Simulation summary

Formula; Space group; Case; Method; Remark; Result
amorphous indium gallium zinc oxide (In:Ga:Zn = 3:2:1 in atomic ratio) with interstitial oxygen; -; at a site where it rests at charge 0 as a peroxide ion, with O bonded to In at 2.13 Å, and O bonded to In at 2.26 Å, In at 2.36 Å, In at 2.37 Å; HSE06 (relaxed in HSE06); "a learned potential made the glass; not checked against measurements, and a related check on crystals missed; one site in one model"; "transition level below conduction band (0/-1) -0.09 eV; transition level below conduction band (-1/-2) 1.38 eV; transition level above valence band (0/-2) 1.85 eV; transition level above valence band (0/-1) 2.59 eV; transition level above valence band (-1/-2) 1.12 eV"
gaseous GeCl2(NEtMe); -; name: dichloro(ethylmethylamido)germanium; binary-encounter-Bethe (BEB) theory on Hartree-Fock orbitals with an ωB97M-V threshold; "not checked against measurements; its ionization threshold is unsure"; "peak total electron-impact ionization cross section 19.0 Å²; electron energy at the peak of the ionization cross section 72 eV"
bixbyite In2O3; Ia-3; complex formed by substitutional C on the O site and a missing O atom, charge +1, spin 1/2, about C1 symmetry, nucleus: O with 4 In at 2.16 to 2.21 Å, 2.93 Å from the atom with the most spin; HSE06 hybrid DFT; this charge is never the stable one; net p spin on the atom (in its PAW sphere) 0.036 electrons
clean Si(001)-(2×1) surface; -; band of the bend of SiH bonded to three Si (2 modes per cell) at the reacting site after the step SnH4(g) → SnH3* + H* (at the two atoms of one dimer (bare Si and bare Si)), cell area 2.4 nm²; DFT (PBEsol); "not checked against measurements; the product may have lower forms; rough, from few k-points"; infrared intensity (per cell, summed over both in-plane directions) 530 km/mol
amorphous mixed oxide of indium, gallium and zinc in the atomic proportions 2:2:1; -; 98 O atoms, pristine, quenched model 1; LAK on r2SCAN geometries; "such values missed their lab check; a learned potential made the glass"; "mean size of the quadrupole coupling C_Q of ¹⁷O (over all) 3.83 MHz; mean size of the quadrupole coupling C_Q of ¹⁷O (over the 60 bonded to 3 metals) 4.66 MHz; mean size of the quadrupole coupling C_Q of ¹⁷O (over the 38 bonded to 4 metals) 2.53 MHz"
bare W(110) surface relative to amorphous SiO2 with 4.1 OH nm⁻²; -; "initial uptake of (cyclopentadienyl)trimethoxohafnium after the inhibitor acetic acid (100 Pa; a full layer wherever it stays), precursor pressure at the surface 10 Pa"; transition-state theory on optB88-vdW//r2SCAN+rVV10 (no better than guessing on published processes); "r2SCAN+rVV10 missed its lab check on sticking probabilities; first steps on ideal surfaces, not a film's selectivity; one patch of a glass that a learned potential made; the slab has a lower form; this approach missed its lab check on selectivity; uptake on SiO2 may be too low; uptake on W(110) is rough"; log10 of the uptake rate on W(110) over that on SiO2 (150 °C) -31.6
the reaction SiH* → H* + Si* on Si-terminated hexagonal MoSi2(10-11); -; -; r2SCAN+rVV10//rev-vdW-DF2; not checked against measurements; reaction energy (each species adsorbed separately) -0.27 eV
m-HfO2; -; complex formed by substitutional Zr on the Hf site and interstitial O, charge +2, C1 symmetry, atom: the defect's O, with 2 O and 2 Hf as neighbours; PBEsol at r2SCAN's lattice; -; single-atom (Einstein) wavenumber (stiffest axis, with all other atoms held) 596 cm-1
gas-phase dissociation AlH2(SiMe3) → AlH(SiMe3) + H; -; -; ωB97M-V//ωB97X-D3(BJ); not checked against measurements; bond dissociation energy at 0 K 3.52 eV
CH2CC(O)CCHCHC* → CHCC(O)CCHCHC* + H* on Ir(111); -; -; harmonic transition-state theory on r2SCAN+rVV10//rev-vdW-DF2; the same calculation in rev-vdW-DF2 missed its lab check on barriers; "log10 of the forward rate constant in s⁻¹ (200 °C) 10.1; log10 of the forward rate constant in s⁻¹ (300 °C) 10.6; log10 of the forward rate constant in s⁻¹ (400 °C) 11.0; log10 of the backward rate constant in s⁻¹ (300 °C, per site at unit coverages) 7.1"
a-SiCN:H with 39 at.% H (modeled as Si36N22C28H54); -; reaction Si-H + H2 → Si-H + H2 of one molecule with one Si-H bond, cleavage of one 1.49 Å bond chosen for a low-lying transition state, between an attacked Si bonded to 1 H, 2 N and 1 C and a leaving H bonded to 1 Si; r2SCAN+rVV10; "barely checked against measurements; the glass is a bond-switching model; other bonds change too; probably about 0.2 eV too low, to judge by coupled cluster on molecules"; "transition-state energy (relative to the free gas and the empty glass) 2.35 eV; activation barrier (from the molecule's lowest state beside the bond) 2.45 eV"
CoAl; Pm-3m; self-supporting film (orientation (110), thickness 2.99 nm), 15-atomic-layer-thick film; DFT (PBEsol); -; density of states at the Fermi level 0.374 states/(eV atom)
(101)-oriented alpha-cristobalite SiO2 with 4.9 Q3 Si-OH surface sites per nm²; -; band of the bend of OH bonded to Hf and Si (one mode per cell) at the reacting site after the step O-H* + Hf(NEtMe)4 → O-Hf(NEtMe)3* + HNEtMe, cell area 1.6 nm²; r2SCAN+rVV10; "not checked against measurements; the product may have lower forms"; infrared intensity (per cell, field normal to the surface) 32 km/mol
amorphous Si3N4 with 4.3 NH2 and 4.3 NH per nm², carrying the product of N-H* + Ru(EtCp)2 → N-Ru(EtCp)* + EtCpH; -; reaction Ru(EtCp)* + H2 → RuH* + EtCpH, 10 Pa gas pressure, 1.16 nm² cell; transition-state theory on r2SCAN+rVV10; "not checked against measurements; its edge-sharing tetrahedra may be unusually reactive; one patch of a glass that a learned potential made; the precursor's own reaction is doubtful; the slab has a lower form; with estimated vibrations"; "log10 of the prefactor of the reaction from the adsorbed state in s⁻¹ (250 °C) 10.4; log10 of the rate constant of the reaction from the adsorbed state in s⁻¹ (250 °C) 2.7"
gas-phase dissociative ionization e⁻ + ZnMe(CH2SiMe3) → ZnMe + CH2SiMe3⁺ (rearranged) + 2 e⁻; -; -; ωB97M-V//ωB97X-D3(BJ); not checked against measurements; thermochemical threshold energy at 0 K 9.55 eV
hydroxylated α-Al2O3(0001) with a bridging OH density of 15.3 nm⁻²; -; "gain peak (mostly the O-H stretch of weakly hydrogen-bonded OH bonded to two Al; the higher in wavenumber of 2 such) in the infrared difference spectrum (after less before, reacting groups only, field normal to the surface, 20 cm-1 line width) of the step O-H* + MoOCl4 → O-MoOCl3* + HCl, cell area 1.4 nm²"; r2SCAN+rVV10; "such values missed their lab check in r2SCAN+rVV10; the product may have lower forms"; harmonic wavenumber 3717 cm-1
a free-standing (100) film of 6 cation layers cut from polar orthorhombic (Pca21) ZrO2; -; polar axis c, 1×2 cell, bare, doped with 1 Sr for Zr and 1 O vacancy per 51 Å² cell, dopants in the second cation layer; one-shot HSE06 on r2SCAN+rVV10 orbitals and geometries; "not checked against measurements; includes a move of the O vacancy to the surface"; solution energy (taking up rock-salt SrO and giving off monoclinic ZrO2) 0.548 eV per Sr
reaction Rh(acac)(CO)2* → Rh(acac)(CO)* + CO* on Rh(111) precovered with 5.1 O per nm²; -; 1.57 nm² cell, acac: acetylacetonate; harmonic transition-state theory on rev-vdW-DF2; "this method missed its lab check on clean surfaces' barriers; may be too fast, as any rise to the separated fragments isn't counted"; "log10 of the forward rate constant in s⁻¹ (200 °C) 8.1; log10 of the forward rate constant in s⁻¹ (300 °C) 9.0; log10 of the forward rate constant in s⁻¹ (400 °C) 9.6; log10 of the reaction probability per collision from the gas (300 °C, if the layer doesn't block it) 0.0"
H⁻ formation via the gas-phase ion-pair process ScH + e → H⁻ + Sc⁺ + e; -; -; ωB97M-V//ωB97X-D3(BJ); "not checked against measurements; a ground state's spin is unsure; spin-contaminated"; thermochemical threshold energy at 0 K 7.99 eV
Si–O bond scission in aqueous Si(OH)3-OSiH3, a molecular model of SiO2, by H2O with the aid of H2SO4; -; microsolvated by 3 additional H2O, c(preassociated etchant) = 1 mol/L, associative path; PBE0-D3(BJ)/SMD//B3LYP-D4; "this method missed its lab check; the change with temperature is unreliable"; "log10 of the Eyring rate per bond in s⁻¹ (80 °C, 1 mol/L of preassociated etchant) 0.2; log10 of the Eyring rate per bond in s⁻¹ (160 °C, 1 mol/L of preassociated etchant) 0.7"
single Ti atom on unsupported 1H-phase MoTe2 monolayer with one substitutional O at an upper-face Te site; -; -; r2SCAN+rVV10; this method missed its lab check; "binding energy (at its deepest site, against the free atom, positive if bound) 5.19 eV; energy relative to the free atom (at the transition state for passing through) -1.36 eV; energy relative to bulk Ti (at its deepest site) -0.32 eV; energy relative to bulk Ti (at the transition state for passing through) 3.51 eV; energy relative to an adatom on the pristine sheet (at its deepest site) -3.37 eV; energy relative to an adatom on the pristine sheet (at the transition state for passing through) 0.46 eV"
electron-impact ion-pair formation from gas-phase C3F3 producing CF2C⁻ and CF⁺; -; parent molecule: trifluoropropargyl radical; r2SCAN-D4//ωB97X-D3(BJ); not checked against measurements; thermochemical threshold energy at 0 K 12.73 eV
an N dangling bond (backed by two Al and one Ga) near the interface of Si3N4 on the polar faces of Al0.25Ga0.75N; -; 0.8 Å into the Al0.25Ga0.75N from interface 2, the N face, (000-1), of Al0.25Ga0.75N against Si3N4, total charge 0, reaction: N-H + H′2 → N-H′ + HH′; RPBE; "one path at one site in one model; an end point may not be fully relaxed; not checked against measurements"; energy of the initial state relative to the neutral passivated site alone and H2 in the gas 0.78 eV
the reaction Al(N(CH3)2)2(Me-amd)* → Al(N(CH3)2)(Me-amd)* + N(CH3)2* on Al/Rh-terminated RhAl(110); -; Me-amd: N,N'-dimethylacetamidinate; rev-vdW-DF2; this method puts whole depositions too far uphill; reaction energy (each species adsorbed separately) -0.26 eV